Formula & Case & Method & Remark & Result \\
\hline
adsorbate-free In$_{0.5}$Ga$_{0.5}$As(110) & etch step NF3(g) → F (on 1 In) + NF2 (on 1 As) (NF3 breaking its N-F bond), 1.46 nm² cell & rev-vdW-DF2//r²SCAN+rVV10 & not checked against measurements; the alloy is an ordered stand-in & adsorption energy ΔE$_{ads}$ of the unreacted species (more negative = more strongly bound) -0.15 eV; energy of the product state with respect to the non-interacting reactants -1.78 eV \\
(101) face of α-cristobalite (SiO$_2$) bearing 4.9 single silanols (≡Si–OH) per square nanometre & reaction O-Ti(OEt)3* + H2O → O-Ti(OH)(OEt)2* + EtOH (co-reactant's ligand exchange; following O-H* + Ti(OEt)4 → O-Ti(OEt)3* + EtOH; the grafted Ti is bonded to one O of the surface), 1.63 nm² cell & HSE06-D3(BJ)//r²SCAN+rVV10 with a CCSD(T) cluster correction & not checked against measurements & binding energy of the reactant to the surface (negative if bound) -0.67 eV; net energy change from isolated reactants to isolated products 0.39 eV; energy of the adsorbed products relative to the separated reactants, prior to desorption -0.59 eV; desorption energy of the gaseous byproduct 0.97 eV \\
bare TiN(111), ending in Ti & etch step CHF3(g) → CHF2 (on 3 Ti) + F (on 3 Ti) (CHF3 breaking its C-F bond), 0.93 nm² cell & RPBE//r²SCAN+rVV10 & not checked against measurements; its electronic state is in doubt; r2SCAN+rVV10's magnetism here may be an artefact & adsorption energy E$_{ads}$ prior to reaction, with negative values for exothermic adsorption 0.18 eV; reaction energy ΔE$_r$ from the isolated reactants to the product -2.50 eV \\
clean surface of amorphous HfO$_2$ & ligand transfer O* + MoF6 → O-MoF5* + F*, which hands F to a top Hf atom (originally bonded to 5 O), 1.19 nm² cell & ωB97M-V//r²SCAN+rVV10 & not checked against measurements; one patch of a glass that a learned potential made & adsorption energy E$_{ads}$ prior to reaction, with negative values for exothermic adsorption -2.98 eV; reaction energy ΔE$_r$ from the isolated reactants to the product -3.45 eV \\
otherwise H-covered Ge(110) & reaction InCl3(g) → InCl2* + Cl* (dissociative adsorption) at two bonded surface atoms (bare Ge and bare Ge), 1.36 nm² cell & rev-vdW-DF2//r²SCAN+rVV10 & not checked against measurements & E$_{ads}$ of the unreacted molecule (negative = bound) -1.07 eV; overall reaction energy, from the separated reactants to the product -1.97 eV \\
bare β-Si3N4(0001) & reaction AlMe3 → AlMe2* + Me* (dissociative adsorption), 1.50 nm² cell & RPBE//r²SCAN+rVV10 & not checked against measurements & binding energy of the reactant to the surface (negative if bound) -1.40 eV \\
otherwise H-covered diamond(111) & reaction H(g) + CH3* → CH4(g) (abstraction by a radical) at a surface C atom, a neighbouring C bears H, 0.88 nm² cell & HSE06-D3(BJ)//r²SCAN+rVV10 & not checked against measurements & E$_{ads}$ of the unreacted molecule (negative = bound) -0.01 eV; E(separated products) − E(separated reactants) -1.07 eV; ΔE$_{rxn}$ from the separated reactants to the adsorbed products, prior to desorption -1.22 eV; desorption energy E$_{des}$ (gaseous product) 0.14 eV \\
bare rutile SnO2(110) & etch step CF4(g) → CF3 (on 1 O) + F (on 1 Sn) (CF4 breaking its C-F bond), 1.29 nm² cell & HSE06-D3(BJ)//r²SCAN+rVV10 & not checked against measurements; sensitive to the slab's thickness & adsorption energy ΔE$_{ads}$ of the unreacted species (more negative = more strongly bound) -0.33 eV; energy of the product state with respect to the non-interacting reactants -1.89 eV \\
otherwise H-covered Si(001)-2×1 with rebonded SB steps & reaction SiH2Br2(g) → SiH2Br* + Br* (dissociative adsorption) at two neighbouring rebonded atoms at a step's foot (bare Si and bare Si), 4.73 nm² cell & rev-vdW-DF2//r²SCAN+rVV10 & not checked against measurements & E$_{ads}$ of the unreacted molecule (negative = bound) -0.62 eV; overall reaction energy, from the separated reactants to the product -2.71 eV \\
clean (110) face of GaSb & reaction In(CH3)3(g) → In(CH3)2* + CH3* (dissociative adsorption; In(CH3)2 goes to the Sb atom and CH3 to the Ga atom) at two bonded surface atoms (bare Ga and bare Sb), 1.58 nm² cell & HSE06-D3(BJ)//r²SCAN+rVV10 & not checked against measurements & E$_{ads}$ of the unreacted molecule (negative = bound) -0.88 eV; overall reaction energy, from the separated reactants to the product -1.95 eV \\
otherwise clean In$_{0.25}$Ga$_{0.75}$N(10-10) surface & reaction NH3(g) + CH3* → NH2* + CH4(g) (exchange with a surface group; the molecule's H atom bonds to the surface group's C atom, and the rest of the molecule stays on the surface) at a surface Ga atom, a neighbouring N bears H, 1.39 nm² cell & ωB97M-V//r²SCAN+rVV10 & not checked against measurements; one random arrangement of the alloy & E$_{ads}$ of the unreacted molecule (negative = bound) -1.57 eV; E(separated products) − E(separated reactants) -0.37 eV; ΔE$_{rxn}$ from the separated reactants to the adsorbed products, prior to desorption -0.66 eV; desorption energy E$_{des}$ (gaseous product) 0.29 eV \\
wurtzite-phase ZnO(0001) ALD starting surface with 5.6 bridging hydroxyls (OH) per nm² & reaction O-H* + InCp → O-In* + CpH (first ligand exchange), 1.08 nm² cell & r²SCAN+rVV10 & not checked against measurements; a bond of the adsorbed molecule has already changed; the polar slab has an unscreened field & E$_{ads}$ of the unreacted molecule (negative = bound) -1.40 eV \\